| compound | symmetry | system | experiment | method | remark | result |
|---|---|---|---|---|---|---|
| Hf5C4O | C2/m | - | - | r2SCAN | - | formation energy -1.47 eV per atom |
| Mn3Sb8Zr | R-3, #148 | - | - | r2SCAN | - | net magnetic moment 0.77 μB per atom |
| NbPdS3 | Pm | - | - | r2SCAN+rVV10 | the magnetic order is undecided | largest atomic moment 0.44 μB; magnetisation 0.02 T; size of the spin polarisation at Fermi level 12 %; lead of parallel spins over the best other order -1 meV per magnetic atom |
| cubic perovskite strontium cobaltate | Pm-3m, #221 | - | density 5.605 g/cm³ (perovskite, from unit-cell volume) | r2SCAN+U | - | density 5.76 g/cm³; energy above competing phases 85 meV/atom; states at Fermi level 0.26 per eV per atom |
| BBe4C2N | R-3m, #166 | - | - | HSE06 | - | calculated least direct gap 2.15 eV |
| La3TiO6 | P-1 | double counting: following, bands: pbesol, kelvin: 600 | - | PBEsol+DMFT at 600 K | - | share of one kind of magnetic ion in the states at the poorer edge of the gap by DMFT 57 % |
| MgSe4Y2 | C2/m, #12 | - | - | r2SCAN+rVV10 | the crystal is unstable | energy to give off solid Se 1.99 eV per Se atom |
| BCo2Ga | Pmm2, #25 | - | - | r2SCAN | - | formation energy -0.21 eV per atom |